Simulation summary

## WNi3Ga2 [P4/mmm]
r²SCAN results
formation energy: -0.2 eV/atom